Simulation summary

[HSEsol] BaCd2 (Imma): density of electronic states g(E) within roughly 0.4 eV on either side of the Fermi level = 0.644 states/eV per atom
[r2SCAN meta-GGA] Ti2PtAl3 (P6_3/mmc), (10-10) facet, 13.4 Å film: magnetization M = 0.39 Bohr magnetons per atom
[PET-OMat-S (machine-learned potential)] Ge6Si5C (Cm): ΔEf = 0.21 eV per atom
[PET-OMat-S (machine-learned potential)] Sc3PdAg2 (P4/mmm): lowest zone-center optical phonon frequency (negative if imaginary) = 71.07 1/cm
[HSE06 hybrid DFT] CaYSc2Se4 (P2/m), Pb dopant on a Ca site, 1 in 4: ΔE_sub = 3.93 eV
[r2SCAN meta-GGA] monocalcium aluminate (P2_1/m), Na dopant on an Al site (site 1 of 2), 1 in 8: ΔE_sub = 8.87 eV
[rVV10] Ge2Bi2S5 (P-3m1): elastic constant C33 = 54.41 GPa, elastic constant C44 = 25.86 GPa, Poisson's ratio (Voigt–Reuss–Hill average) = 0.242
[DFT (PBEsol)] PtNi3Al6 (P3m1), (11-20) surface, 8.1 Å film: density of electronic states g(E) within roughly 0.2 eV on either side of the Fermi level = 0.403 states/eV per atom
[DFT (PBEsol)] BaIn4Sb2 (C2/m), neutral In vacancy (6-fold site), 28-atom cell: average nearest-neighbor outward relaxation at the defect site = -0.229 Å, maximum host-atom displacement = 0.467 Å
[HSE06 hybrid DFT] PtAgBi2O6 (R3), neutral B interstitial defect, 30-atom cell, from the pure elements (remark: doubtful: it includes the strain energy of another functional's geometry): energy of formation = -5.54 eV
[r2SCAN meta-GGA] Cd4SSe2Te (Amm2): atomic volume = 29.3 Å3/atom
[DFT (PBEsol)] ThCr2Si2-type Ba122, (101) facet, 7.5 Å film: magnetization M = 0.63 Bohr magnetons per atom
[DFT (PBEsol)] LaBrI2 (P2_1/m): modulus of rigidity (Hill average) = 14.39 GPa, polycrystalline Young's modulus (Hill) = 36.69 GPa, Poisson's ratio (Voigt–Reuss–Hill average) = 0.275, polycrystalline longitudinal sound velocity = 2.877 km s⁻¹, polycrystalline transverse sound velocity = 1.603 km s⁻¹
[r2SCAN meta-GGA] Fr2PdH6 (Fm-3m), (110) facet, 9.6 Å film: E_surf = 0.17 J/m^2
[DFT (PBEsol)] SrAuAg2 (R3m), (11-20) facet, 4.7 Å film: calculated E_gap = 0.00 eV
[r2SCAN meta-GGA] Ga2AsSb (Pmn2_1), Si dopant on a Ga site (next to 1 As and 3 Sb), 1 in 16: cell parameter a = 4.186 Å, lattice parameter b = 8.371 Å, c = 5.893 Å, mean distance between the dopant and its 4 nearest neighbours = 2.558 Å, ΔV/V (per-atom volumes) = 0.606 %
[DFT-LDA] InAl4BAs6 (P3m1), Sn substituting for As (site 4 of 6), 1 in 24 (remark: doubtful: the moment doesn't fit the electron count, so bands are partly filled on this k-mesh): calculated E_gap (HOMO-LUMO) = 0.000 eV
[vdW-DF-cx] In4Sc2Ag5Pd (I4mm) (remark: doubtful: it includes the strain energy of another functional's geometry): mixing energy relative to In2ScPd3 and In2ScAg3 in the P4/mmm structure = -14.37 meV atom⁻¹
[r2SCAN meta-GGA] Ti5Ru (P6_3/mmc), (10-10) facet, 14.1 Å film: E_surf = 1.75 J/m^2
[DFT (PBEsol)] VNbW2O10 (P4mm), neutral O vacancy defect (next to 1 V), 28-atom cell, from the pure elements (remark: doubtful): energy of formation = 3.52 eV
[rVV10] HfNb2AlC2 (P63/mmc): density of electronic states g(E) within roughly 0.4 eV on either side of the Fermi level = 0.307 states/eV per atom
[PET-MAD-S 1.6 (machine-learned potential)] Y6PdBi2 (P-62m): atomic volume = 28.4 Å3/atom
[rigid-ion Morse (force field)] Co2Ge3O8 (C2/m): modulus of rigidity (Hill average) = 55.89 GPa, polycrystalline Young's modulus (Hill) = 149.7 GPa, Poisson's ratio (Voigt–Reuss–Hill average) = 0.339, polycrystalline longitudinal sound velocity = 6.400 km s⁻¹, polycrystalline transverse sound velocity = 3.158 km s⁻¹, Debye temperature ΘD from the average sound velocity = 481.0 K
[DFT (PBEsol)] Hf4MoGe3 (I4/mcm), (101) facet, 9.3 Å film: work function = 3.88 eV
[OFR2] Ti12NiAl3 (P4/mmm), Cd substituting for Al (site 2 of 2), 1 in 6: density of electronic states g(E) within roughly 0.4 eV on either side of the Fermi level = 1.272 states/eV per atom
[HSE06 hybrid DFT] IrRh2Al8 (P1): density of electronic states g(E) within roughly 0.4 eV on either side of the Fermi level = 0.265 states/eV per atom
[r2SCAN meta-GGA] Ni4Cu5 (I4/mmm), (100) facet, 11.2 Å film: mean nearest-neighbour distance = 2.420 Å, vertical distance between the film's topmost and bottommost nuclei = 9.853 Å, shortest nearest-neighbor distance = 2.303 Å
[HSE12s] CuGeAsS (R3m), (11-20) facet, 3.8 Å film: calculated E_gap = 1.80 eV
[HSE06 hybrid DFT] PdAuBi4 (P2_1/c): density of electronic states g(E) within roughly 0.4 eV on either side of the Fermi level = 0.417 states/eV per atom
[r2SCAN meta-GGA] TiTa6Nb2 (P-3m1), (0001) surface, 17.0 Å film: mean nearest-neighbour distance = 2.759 Å, vertical distance between the film's topmost and bottommost nuclei = 15.56 Å, shortest nearest-neighbor distance = 2.599 Å
[PET-OMat-S (machine-learned potential)] Ni3AgCu4 (Pmm2), neutral Ni-on-Ag antisite, 32-atom cell, from the pure elements: energy of formation = -0.30 eV
[PBEsol+D3(BJ)] CuSn4 (P4/nbm): density of electronic states g(E) within roughly 0.2 eV on either side of the Fermi level = 0.436 states/eV per atom